DFT results

[r2SCAN meta-GGA] KRuO3 (R-3, #148), +1.5% biaxial strain parallel to (0001): mean in-plane stress, positive in tension = 4.547 GPa
[r2SCAN meta-GGA] CaYCo2Al (Imm2): density of states within about 0.2 eV of the Fermi level = 0.711 states/eV per atom, shear modulus (Hill average) = 35.39 GPa, Young's modulus (Hill average) = 92.95 GPa, Poisson's ratio (Hill average) = 0.313, longitudinal speed of sound in a polycrystal = 5.159 km/s, transverse speed of sound in a polycrystal = 2.690 km/s